First-principles data

r2SCAN-D4//ωB97X-D3(BJ) gives the gas-phase dissociative electron attachment e⁻ + GaH2(SMe) → GaH(SMe) + H⁻ (remark: not checked against measurements) a thermochemical onset at 0 K of 2.58 eV.
ωB97M-V//ωB97X-D3(BJ) predicts that the process e⁻ + B(NH3) → B⁻ + NH3 (DEA, gas phase) (remark: not checked against measurements; the neutral has a lower form) has a thermochemical onset at 0 K of 0.22 eV.
PBE0-D3(BJ)//ωB97X-D3(BJ) gives the gas-phase dissociative electron attachment e⁻ + GeH2(OMe) → GeH2 + OCH3⁻ (remark: not checked against measurements) a thermochemical onset at 0 K of 1.20 eV.
PBE0-D3(BJ)//ωB97X-D3(BJ) predicts that the appearance of Cl⁺ from gaseous TiCl3(NH2) under electron impact (co-products: TiCl2(NH2) + 2 e⁻) (remark: not checked against measurements) has a thermochemical onset at 0 K of 16.92 eV.
B2GP-PLYP-D3(BJ)//ωB97X-D3(BJ) predicts that the gas-phase ion-pair formation e⁻ + AlCl2(OEt) → AlCl(OEt)⁺ + Cl⁻ + e⁻ (remark: not checked against measurements) has a thermochemical onset at 0 K of 8.70 eV.
ωB97M-V//ωB97X-D3(BJ) gives the gas-phase dissociative ionization e⁻ + TeH(SMe) → TeH⁺ + SMe + 2 e⁻ (remark: not checked against measurements) a thermochemical onset at 0 K of 11.07 eV.
r2SCAN-D4//ωB97X-D3(BJ) gives the gas-phase ion-pair formation e⁻ + MnMe(CO)4 → Mn(CO)4⁺ + CH3⁻ + e⁻ (remark: not checked against measurements; a ground state's spin is unsure) a thermochemical onset at 0 K of 10.10 eV.
r2SCAN-D4//ωB97X-D3(BJ) predicts that the gas-phase ion-pair formation e⁻ + AuBr2 → AuBr⁺ + Br⁻ + e⁻ (remark: not checked against measurements) has a thermochemical onset at 0 K of 9.13 eV.
B2GP-PLYP-D3(BJ)//ωB97X-D3(BJ) predicts that the gas-phase dissociative ionization e⁻ + Hmmp → CH3OCH2C(CH3)2 + OH⁺ + 2 e⁻ (parent molecule: 1-methoxy-2-methyl-2-propanol) (remark: this method's mean absolute error is over its lab check's limit) has a thermochemical onset at 0 K of 16.97 eV.
ωB97M-V//ωB97X-D3(BJ) gives O-atom loss on electron ionization of gaseous N2O (products: N2⁺ + O + 2 e⁻) (parent molecule: nitrous oxide) (remark: unsure, as CCSD(T) disagrees) a thermochemical onset at 0 K of 17.58 eV.
B2GP-PLYP-D3(BJ)//ωB97X-D3(BJ) gives H-atom loss on electron ionization of gaseous CH2FCHF2 (products: CH2FCF2⁺ + H + 2 e⁻) (parent molecule: 1,1,2-trifluoroethane) (remark: this method's mean absolute error is over its lab check's limit) a thermochemical onset at 0 K of 12.54 eV.
CCSD(T)//ωB97X-D3(BJ) gives the gas-phase dissociative ionization e⁻ + Mg(vinyl)Cl → MgCl⁺ + C2H3 + 2 e⁻ (remark: not checked against measurements) a thermochemical onset at 0 K of 10.78 eV.
B2GP-PLYP-D3(BJ)//ωB97X-D3(BJ) predicts that the gas-phase dissociative electron attachment e⁻ + EtPO3H2 → CH3CH2P(O)OH⁻ + OH (parent molecule: ethylphosphonic acid) (remark: not checked against measurements) has a thermochemical onset at 0 K of 3.28 eV.
B2GP-PLYP-D3(BJ)//ωB97X-D3(BJ) predicts that the gas-phase dissociative ionization e⁻ + NHF2 → NF2⁺ + H + 2 e⁻ (remark: not checked against measurements) has a thermochemical onset at 0 K of 14.68 eV.
B2GP-PLYP-D3(BJ)//ωB97X-D3(BJ) gives the gas-phase ion-pair formation e⁻ + iPrOH → (CH3)2COH⁺ + H⁻ + e⁻ (parent molecule: isopropanol) (remark: not checked against measurements) a thermochemical onset at 0 K of 9.48 eV.
r2SCAN-D4//ωB97X-D3(BJ) predicts that O-atom loss on electron ionization of gaseous ZrOCl (products: ZrCl⁺ + O + 2 e⁻) (remark: not checked against measurements) has a thermochemical onset at 0 K of 14.49 eV.